Compound	Symmetry	Case	Method	Remark	Result
Cu	Fm-3m	B-Cl pair (interstitial B and Cl on Cu's site), 108-site supercell	r2SCAN	not checked against measurements; the lone B has another site of nearly the same energy	binding energy (of the most stable configuration found, positive if they attract) 0.144 eV
lone bismuth adatom on suspended monolayer graphene with a subnanometre one-ring pore (six C atoms removed) whose 6 edge atoms are each capped by one fluorine atom	-	-	RPBE on r2SCAN+rVV10 geometries	the same calculation in r2SCAN+rVV10 missed its lab check; a lower state that displaces an atom of the sheet isn't counted; a site away from the opening is lower	binding energy (at its deepest site, against the free atom, positive if bound) -0.05 eV; energy relative to an adatom on the pristine sheet (at its deepest site) -0.06 eV
isolated Ir atom on suspended defect-free single-layer h-BN, strained 4% biaxially in tension	-	-	r2SCAN+rVV10	this method missed its lab check	binding energy (at its deepest site, against the free atom, positive if bound) 1.32 eV; energy relative to the free atom (at the transition state for passing through) 2.17 eV; energy relative to bulk Ir (at its deepest site) 6.26 eV; energy relative to bulk Ir (at the transition state for passing through) 9.75 eV
Ga/1H-MoSe₂ free-standing monolayer with a four-Se vacancy cluster made of two adjacent empty columns (one Ga atom)	-	-	RPBE on r2SCAN+rVV10 geometries	the same calculation in r2SCAN+rVV10 missed its lab check	binding energy (at its deepest site, against the free atom, positive if bound) 2.24 eV; energy relative to the free atom (at the transition state for passing through) -2.04 eV; energy relative to an adatom on the pristine sheet (at its deepest site) -1.66 eV; energy relative to an adatom on the pristine sheet (at the transition state for passing through) -1.46 eV
isolated Cd atom on suspended single-layer h-BN containing a hexavacancy (one hexagonal ring removed)	-	-	RPBE on r2SCAN+rVV10 geometries	the same calculation in r2SCAN+rVV10 missed its lab check	binding energy (at its deepest site, against the free atom, positive if bound) 1.49 eV; energy relative to an adatom on the pristine sheet (at its deepest site) -1.61 eV
Al	Fm3̄m, no. 225	O_i–P_Al defect pair, 108-site supercell, 2.70 Å apart, sharing no host neighbours, O beside 3 Al	r2SCAN	not checked against measurements	binding energy (positive if they attract) -0.267 eV
isolated Ni atom on a suspended pristine 1T-HfS₂ monolayer	-	-	r2SCAN+rVV10	this method missed its lab check	binding energy (at its deepest site, against the free atom, positive if bound) 4.22 eV; energy relative to the free atom (at the transition state for passing through) -1.61 eV; energy relative to bulk Ni (at its deepest site) 0.63 eV; energy relative to bulk Ni (at the transition state for passing through) 3.24 eV
individual Re atom on a substrate-free, vacancy-free h-BN single layer	-	-	r2SCAN+rVV10	this method missed its lab check; a second code binds it more weakly	binding energy (at its deepest site, against the free atom, positive if bound) 0.22 eV; energy relative to the free atom (at the transition state for passing through) 4.54 eV
Cs adatom on free-standing 1H-TaS₂ monolayer with a Ta monovacancy	-	-	r2SCAN+rVV10 on rev-vdW-DF2 geometries	this method missed its lab check; noisy, as this method makes the sheet falsely magnetic	binding energy (at its deepest site, against the free atom, positive if bound) 3.97 eV; energy relative to the free atom (at the transition state for passing through) 1.16 eV; energy relative to an adatom on the pristine sheet (at its deepest site) -0.26 eV; energy relative to an adatom on the pristine sheet (at the transition state for passing through) 4.88 eV
one Fe atom on free-standing graphene with a Stone-Wales defect	-	-	HSE06+rVV10 on r2SCAN+rVV10 geometries	the same calculation in r2SCAN+rVV10 missed its lab check	binding energy (at its deepest site, against the free atom, positive if bound) 0.93 eV; energy relative to the free atom (at the transition state for passing through) 3.17 eV; energy relative to an adatom on the pristine sheet (at its deepest site) -0.79 eV; energy relative to an adatom on the pristine sheet (at the transition state for passing through) 3.31 eV
one Ru atom on free-standing pristine monolayer 1T-PtSe2	-	-	r2SCAN+rVV10	this method missed its lab check; may not be converged	binding energy (at its deepest site, against the free atom, positive if bound) 3.77 eV; energy relative to the free atom (at the transition state for passing through) -2.51 eV; energy relative to bulk Ru (at its deepest site) 2.91 eV; energy relative to bulk Ru (at the transition state for passing through) 4.16 eV
Mo adatom on monolayer 1H-MoS₂ (free-standing, one S vacancy in the upper face) under 6% biaxial tension	-	-	HSE06+rVV10 on r2SCAN+rVV10 geometries	the same calculation in r2SCAN+rVV10 missed its lab check	binding energy (at its deepest site, against the free atom, positive if bound) 4.61 eV; energy relative to the free atom (at the transition state for passing through) -3.73 eV; energy relative to an adatom on the pristine sheet (at its deepest site) -2.23 eV; energy relative to an adatom on the pristine sheet (at the transition state for passing through) -1.35 eV
one Ru atom on free-standing pristine monolayer 1H-WSe2	-	-	rev-vdW-DF2 on r2SCAN+rVV10 geometries	the same calculation in r2SCAN+rVV10 missed its lab check	binding energy (at its deepest site, against the free atom, positive if bound) 2.51 eV; energy relative to the free atom (at the transition state for passing through) -1.26 eV
Mg adatom on a free-standing 1T-ZrS₂ monolayer with a nearest-neighbour S divacancy across the layer, one vacancy in the top and one in the bottom face	-	-	HSE06+rVV10 on r2SCAN+rVV10 geometries	the same calculation in r2SCAN+rVV10 missed its lab check; the empty opening is metastable	binding energy (at its deepest site, against the free atom, positive if bound) 1.62 eV; energy relative to the free atom (at the transition state for passing through) -0.25 eV; energy relative to an adatom on the pristine sheet (at its deepest site) 0.03 eV; energy relative to an adatom on the pristine sheet (at the transition state for passing through) 1.40 eV
CuAl₂	I4/mcm, no. 140	complex formed by two interstitial carbon atoms, θ phase structure, 96-site supercell, 3.21 Å apart, sharing 2 host neighbours, each C beside 5 Al	r2SCAN	not checked against measurements	binding energy (positive if they attract) 0.517 eV
isolated cobalt atom on a free-standing hexagonal BN monolayer with a quadruple vacancy, formed by removing one N atom and the three atoms bonded to it	-	-	r2SCAN+rVV10	this method missed its lab check	binding energy (at its deepest site, against the free atom, positive if bound) 7.59 eV; energy relative to bulk Co (at its deepest site) -2.70 eV; energy relative to an adatom on the pristine sheet (at its deepest site) -6.84 eV